First-principles data

Formula	Space group	Functional	Result
LaScZn2Al2	P-3m1	r²SCAN	Fermi-level DOS projected onto La 5d orbitals (per eV per La atom) 1.19; Fermi-level DOS projected onto La 4f orbitals (per eV per La atom) 0.056; Fermi-level DOS projected onto Sc 3d orbitals (per eV per Sc atom) 0.86; Fermi-level DOS projected onto Zn 3d orbitals (per eV per Zn atom) 0.019; Fermi-level DOS projected onto Al 3p orbitals (per eV per Al atom) 0.33
Na2CdUBr8	P2/m	r2SCAN+U shifted to the HSE06 gap	direct absorption edge (α = 1 μm⁻¹) 3.46 eV; calculated E_onset − Eg 0.45 eV; direct absorption edge (α = 10 μm⁻¹) 4.69 eV; α at 589 nm (direct transitions only) 0.00 per μm; η_max of an ideal 0.5 μm thick solar cell (direct transitions only) 1.6 %
Nb3Mo4	I4/mmm	r²SCAN	bulk modulus K 231 GPa
Sr2CdBiAs	Cmc21	r2SCAN+rVV10	energy above hull (E_hull) 12 meV per atom; atomization energy per atom 3.17 eV/atom; density 6.09 g/cc; formation energy with SOC -0.998 eV/atom
ordered MgW0.5Mo0.5O3	P21/c	r2SCAN+U	effective density of states in the valence band at room temperature 1.8e+20 cm^-3; separation of the two highest valence bands in the VBM spin channel 0.00 eV; magnitude of the VBM offset between spin channels 2.27 eV
C10H14Cl2N2O2Pd	P-1	r2SCAN+rVV10	number of 2p electrons per carbon atom in filled states 2.8; occupied C 2p band center relative to the valence band maximum -4.83 eV; number of 2p electrons per oxygen atom in filled states 4.0; occupied O 2p band center relative to the valence band maximum -5.71 eV; number of 3p electrons per chlorine atom in filled states 5.5; occupied Cl 3p band center relative to the valence band maximum -1.61 eV
Ni2As	P4/nmm	r²SCAN	shortest Ni–As distance 2.29 Å
KBCF6	P21/c	r²SCAN	energy above hull (E_hull) 219 meV per atom; atomization energy per atom 4.72 eV/atom; density 2.45 g/cc
CsTcO4	Pnma	r²SCAN	bulk/shear modulus ratio 2.23; speed of sound (longitudinal) 2.55 km s⁻¹; S-wave velocity VS 1.35 km s⁻¹; mean acoustic wave velocity 1.51 km s⁻¹; Debye characteristic temperature 165 K; κ_min 0.39 W/mK
BaMgAg2In2	P-3m1	r²SCAN	worst-axis resistivity scaling figure of merit ρ0 × λ 66.8 ×10⁻¹⁶ Ω m²
C5H15Cl2NPW	P-1	r2SCAN+rVV10	shortest N–H distance 1.02 Å; shortest H–C distance 1.09 Å; shortest C–P distance 1.81 Å; shortest N–W distance 1.91 Å; shortest W–Cl distance 2.40 Å
Pr5C2Br9	P21/c	r2SCAN+rVV10	average Bader volume of Pr 21.1 Å3; average Bader volume of C 16.7 Å3; average Bader volume of Br 37.6 Å3
RuO2	Pa-3	HSE	me* 0.96 m₀
TlCdFeCl5	C2/c	r2SCAN+U+rVV10	me* (DOS) 17 m₀; effective density of states in the conduction band at room temperature 1.8e+21 cm^-3; energy difference from the first conduction band to the next with the same spin 0.00 eV; hole effective mass mp* 24 m₀; hole DOS effective mass 13 m₀; effective density of states in the valence band at room temperature 1.2e+21 cm^-3
ordered Mg0.5Zn0.5Au	I-4m2	r²SCAN	L* (CIELAB colour) 88; CIELAB a* (+ red, − green) 2; b* coordinate in CIELAB colour space 3; chroma in the CIE L*a*b* colour space 4
K2PtH2F8	P21/c	r²SCAN	average Bader volume of K 19.2 Å3; average Bader volume of Pt 12.2 Å3; average Bader volume of H 1.1 Å3; average Bader volume of F 16.1 Å3
TbCuB5O10	Ibam	r²SCAN	modulus of rigidity 63.3 GPa; elastic modulus (E) 165 GPa; Poisson coefficient 0.30; density 4.30 g/cc; bulk modulus of elasticity 110 GPa; universal anisotropy 4.3
ordered GeI0.5Br1.5	C2/m	HSE	calculated bandgap 2.73 eV
Ni2MnS4	Imma	HSE	calculated bandgap 0.00 eV
Ca2Pd3AgGe4	P-4m2	r²SCAN	ħω_p (intraband, unscreened) 5.26 eV; lowest bare plasma energy over all polarisations 3.87 eV; lowest bulk plasmon energy 12.94 eV; −Re(ε)/Im(ε) at a wavelength of 633 nm 1.3; percentage of solar radiation absorbed by an opaque slab 30 %; T_vis of a 10 nm film 43 %
Sc2CoSi2	C2/m	r²SCAN	volume 16.1 Å³/atom
monoclinic FeAsO4	P21/c	HSE	calculated smallest direct band-gap energy Eg,dir 4.11 eV
ordered Ta0.5Nb0.5S2	Pm	r2SCAN+rVV10	average Bader volume of Ta 12.6 Å3; average Bader volume of Nb 12.6 Å3; average Bader volume of S 23.3 Å3
Ba3Cu2O5	Immm	r²SCAN	maximum local spin magnetic moment μ_spin within a sphere 0.44 μB